compound & symmetry & system & theory & remark & result \\
\hline
CmAs & Fm-3m & (001) surface, 11.6 Å film & optB86b-vdW+SOC & doubtful: it includes the strain energy of another functional's geometry & surface energy 0.92 J/m2 \\
ScLiSi$_{2}$O$_{6}$ clinopyroxene(001) surface & C2/c & slab thickness = 10.1 Å & rigid-ion Morse (force field) & - & surface energy 1.77 J/m2 \\
BiAlO3 & Pcca & (001) surface, 19.6 Å film & HSE06 & - & electron affinity 3.20 eV \\
BiSc$_{2}$SbTe$_{6}$ & Pm & nanosheet, 1L & HSE06+D3 & doubtful & electron affinity 3.36 eV \\
Ge$_{3}$Te$_{4}$(001) surface & C2/m & slab thickness = 12.4 Å & HSE06 & doubtful: it includes the strain energy of another functional's geometry & surface energy 0.08 J/m2 \\
Pt6Pd2Cu & P-6m2 & Ga substituting for Pt (next to 3 Cu and 9 Pt), 4.17% Ga & r2SCAN+SOC & doubtful & density of states N(E) averaged over approximately E$_{F}$ ± 0.4 eV 1.107 states/eV per atom \\
PtMnSeS$_{3}$ & Pm & - & rev-vdW-DF2 & not the ground state; doubtful: it relaxed to a cell whose proportions differ from the given one's by over 8% & modulus of rigidity (Hill average) 29.31 GPa; Young's modulus E in the Hill approximation 72.92 GPa; Γ-point frequency of the computational cell's topmost phonon branch 322.2 cm-1; largest atomic spin magnetic moment 2.767 Bohr magnetons; enthalpy of mixing ΔH$_{mix}$ from the P2/m end members MnPtSe$_{4}$ and MnPtS$_{4}$ 1.995 meV per atom; Poisson's ratio (Hill) 0.244 \\
ordered W$_{0.625}$Mo$_{0.375}$ & R32 & - & PBEsol & doubtful & density of states N(E) averaged over approximately E$_{F}$ ± 0.2 eV 0.398 states/eV per atom \\
CaCo2B2N & I4/mmm & (100) surface, 6.9 Å film & HSE12s & - & largest atomic spin magnetic moment 1.883 Bohr magnetons \\
NaInSe2 & R-3m & (11-20) surface, 4.0 Å film & PBE0@PBE & - & E$_{vac}$ − E$_{VBM}$ 6.53 eV \\
In$_{4}$NPAs$_{2}$ & Pmm2 & Sn dopant on an In site (next to 1 N), 1 in every 16 substituted & HSE06 & doubtful: it includes the strain energy of another functional's geometry & energy of substitution 0.61 eV \\
Al$_{2}$AgPtTi$_{2}$(11-20) surface & P-6m2 & slab thickness = 8.8 Å & r2SCAN+SOC & - & electron work function 4.69 eV \\
Ni$_{2}$RhBa$_{2}$(11-20) surface & R-3m & slab thickness = 4.2 Å & HSE06 & doubtful: it includes the strain energy of another functional's geometry & surface energy 0.76 J/m2 \\
Al$_{3}$CuNiCo(110) surface & P4mm & slab thickness = 6.1 Å & SOGGA & - & density of states N(E) averaged over approximately E$_{F}$ ± 0.2 eV 0.584 states/eV per atom; spin polarisation near the Fermi level -15.07 % \\
Ag$_{2}$CaGeSi & I4mm & neutral Si-on-Ge antisite, 25-atom supercell, referenced to the pure elements & r2SCAN+SOC & - & formation enthalpy 0.06 eV \\
AgW$_{6}$ & C2/m & - & r²SCAN & - & shortest interatomic distance 2.694 angstrom \\